Simulation summary

wurtzite beryllium oxide in P6$_3$mc, +2% uniaxial strain along [11-20] by Tersoff (force field) → elastic strain energy 4.007 meV/atom, σ (uniaxial, tension positive) 8.666 GPa
Ti$_3$Si$_4$C$_7$ in R3m, +2% biaxial strain in the (10-10) plane, other dimensions held by r2SCAN+D3(BJ) → elastic strain energy 13.65 meV/atom, average in-plane stress (σ$_{xx}$ + σ$_{yy}$)/2 (tensile > 0) 9.229 GPa